Computed values

Ni(PF<sub>3</sub>)<sub>3</sub> + H<sub>2</sub>O → NiH(OH)(PF<sub>3</sub>)<sub>3</sub> (gas phase, oxidative addition) by PW6B95-D3(BJ)//ωB97X-D3(BJ) (remark: the same calculation in ωB97M-V missed its lab check on transition metals' reaction enthalpies; a species has a lower, rearranged form) → enthalpy of reaction at 298 K 81.0 kJ/mol
gas-phase reaction CoI2 + SiH4 → CoHI + SiH3I by ωB97M(2)//PBE0-D3(BJ) (remark: not checked against measurements; spin-orbit coupling is treated only roughly) → reaction enthalpy at 298 K 115.4 kJ/mol
gas-phase reaction WHBr4 → WBr3 + HBr by ωB97M(2)//PBE0-D3(BJ) (remark: not checked against measurements) → reaction enthalpy at 298 K 149.0 kJ/mol
the gas-phase protolysis TiCpCl3 + HCOOH → Ti(HCOO)CpCl2 + HCl by PBE0-D3(BJ)//ωB97X-D3(BJ) (remark: the same calculation in ωB97M-V missed its lab check on transition metals' reaction enthalpies) → enthalpy of reaction at 298 K 23.0 kJ/mol